Computed values

Task: estimate the HSE06 (relaxed in HSE06) result for interstitial H in amorphous InGaZnO4 of low density (5.53 g/cm³) (168-atom sample no. 8, Fermi level at the conduction band minimum, against ½H2) (remark: a learned potential made the glass; the activation energy is too high, to judge by measurements).
Answer: lowest formation energy plus long-range migration barrier (charge +1) 0.58 eV